alpha′-FeCo, Ru dopant on a Co site, substituted fraction x = 1/16
functional: MACE-MPA-0 (machine-learned potential)
substitution energy E_sub: 0.77 eV

Pd6SiSb2 [P31m], As substituting for Sb, 1 in 12
functional: SevenNet-0 (machine-learned potential)
substitution energy E_sub: 0.12 eV

Al6P2AsSb3 [P3m1], Sn dopant on a Sb site (site 1 of 3), substituted fraction x = 1/12
functional: HSE06
remark: doubtful: it includes the strain energy of another functional's geometry
substitution energy E_sub: 1.27 eV

SnGe6Se3Te4 [Cm], In substituting for Sn, 1 in 4
functional: PBEsol
substitution energy E_sub: 0.14 eV

MoWTa2Se8 [P1], S dopant on a Se site (site 7 of 8), substituted fraction x = 1/16
functional: optB88-vdW
remark: doubtful: it includes the strain energy of another functional's geometry
substitution energy E_sub: -0.81 eV

IrCa4 [Pm-3m], Fe dopant on an Ir site, substituted fraction x = 1/8
functional: PET-OMat-S (machine-learned potential)
substitution energy E_sub: 2.20 eV

Al4RhIr2Ti [R-3m], Ga dopant on an Al site (8-fold site), substituted fraction x = 1/16
functional: r²SCAN+D3(BJ)
remark: not the ground state
substitution energy E_sub: 0.56 eV

AuTi4C2As [P-6m2], Ag dopant on an Au site, substituted fraction x = 1/4
functional: LDA
remark: doubtful: it includes the strain energy of another functional's geometry
substitution energy E_sub: 0.75 eV

Mo2WZrS8 [P-6m2], Cr dopant on a Mo site, substituted fraction x = 1/6
functional: HSE06
remark: doubtful: it includes the strain energy of another functional's geometry
substitution energy E_sub: 2.28 eV

V2O5 [P-1], Ca dopant on a vanadium site (5-fold site), substituted fraction x = 1/8
functional: rVV10
remark: doubtful
substitution energy E_sub: 4.60 eV

Ta3NbW8 [P3m1], Mn substituting for Ta (next to 3 Nb and 5 W), 1 in 12
functional: MACE-MPA-0 (machine-learned potential)
substitution energy E_sub: 0.47 eV

MnP-type PdSi, Zn dopant on a Pd site, substituted fraction x = 1/16
functional: PBEsol
substitution energy E_sub: 2.09 eV

Mg2Pd3Cu3 [Pmmm], Ag substituting for Cu (next to 4 Cu, 4 Mg and 4 Pd), 1 in 12
functional: LDA
remark: doubtful: it includes the strain energy of another functional's geometry
substitution energy E_sub: -0.12 eV

MgO8Cl2 [P21/c], N dopant on an O site (site 4 of 4), substituted fraction x = 1/32
functional: SevenNet-0 (machine-learned potential)
substitution energy E_sub: 4.09 eV

CdK2Rb2P2 [R-3m], Sr dopant on a Rb site, substituted fraction x = 1/8
functional: TM
remark: doubtful: it includes the strain energy of another functional's geometry
substitution energy E_sub: -0.38 eV

La2SrS2F4 [I4/mmm], Bi dopant on a S site, substituted fraction x = 1/8
functional: HSE06
substitution energy E_sub: 5.01 eV

AlYCO [P63mc], Si dopant on a C site, substituted fraction x = 1/8
functional: r²SCAN+D3(BJ)-ATM
substitution energy E_sub: 1.68 eV

MgHfBi [I4/mmm], Mo substituting for Hf, 1 in 10
functional: r2SCAN
substitution energy E_sub: 1.22 eV

Pt6TiMg [P4/mmm], W dopant on a Ti site, substituted fraction x = 1/4
functional: WC
remark: doubtful: it includes the strain energy of another functional's geometry
substitution energy E_sub: 2.27 eV

Pt9YCa2 [C2/m], Sc dopant on a Ca site, substituted fraction x = 1/6
functional: PBEsol
substitution energy E_sub: -0.14 eV

Sn2Ca4N [I41/amd], O dopant on a N site, substituted fraction x = 1/4
functional: PBEsol
substitution energy E_sub: -3.32 eV

InYGeS4 [P21], Sc dopant on an Y site, substituted fraction x = 1/4
functional: rMS-RPBEl
remark: doubtful: it includes the strain energy of another functional's geometry
substitution energy E_sub: 0.92 eV

ZrCo3B2 [R-3m], Y substituting for Zr (site 1 of 2), 1 in 6
functional: PBEsol
substitution energy E_sub: 0.78 eV

C40 MoSi2, Sn dopant on a Si site, substituted fraction x = 1/18
functional: MACE-MPA-0 (machine-learned potential)
substitution energy E_sub: 2.48 eV

CdAgCsTe2 [I-4m2], Al dopant on a Cd site, substituted fraction x = 1/5
functional: LDA
remark: doubtful: it includes the strain energy of another functional's geometry
substitution energy E_sub: 0.72 eV

SnY3Te2 [C2/m], Bi dopant on an Y site (site 2 of 2), substituted fraction x = 1/15
functional: HSE06
remark: doubtful: it includes the strain energy of another functional's geometry
substitution energy E_sub: 2.82 eV

W3Si5C8 [Pm], Ge substituting for C (site 7 of 8), 1 in 16
functional: PET-MAD-S 1.6 (machine-learned potential)
substitution energy E_sub: 2.47 eV

SnSb2Te4 [R-3m], Ag dopant on a Sb site, substituted fraction x = 1/8
functional: r²SCAN+rVV10
substitution energy E_sub: 0.41 eV

Zn3MgBa2Si4 [P-4m2], La dopant on a Ba site, substituted fraction x = 1/8
functional: WC
remark: doubtful: it includes the strain energy of another functional's geometry
substitution energy E_sub: -0.51 eV

AlAgGeO4 [I-4], Pb dopant on an Al site, substituted fraction x = 1/5
functional: PBEsol
substitution energy E_sub: 6.13 eV

SrH4O2Cl2 [C2/c], Br dopant on a Cl site, substituted fraction x = 1/8
functional: r2SCAN
remark: doubtful: it includes the strain energy of another functional's geometry
substitution energy E_sub: 0.48 eV

Ti2Ta2C3 [P-1], Sn substituting for Ta, 1 in 8
functional: PBEsol
substitution energy E_sub: 5.05 eV